Computed values

1. β-Si3N4(0001) with 6.0 Cl and 6.0 NH per nm², recoil ejection of NH from the surface, 11.86 eV center-of-mass recoil of NH along the outward normal, with its N atom 1.88 Å below the highest atom and 2 N-Si bonds to the substrate, cell area 1.50 nm², T = 0 K, one trajectory: r2SCAN molecular dynamics pull-back force on NH at 4.51 fs 7.29 eV/Å, pull-back force on NH at 9.86 fs 8.25 eV/Å, pull-back force on NH at 17.16 fs 3.90 eV/Å, pull-back force on NH at 27.68 fs 1.47 eV/Å, pull-back force on NH at 42.75 fs 1.71 eV/Å, pull-back force on NH at 85.84 fs -0.21 eV/Å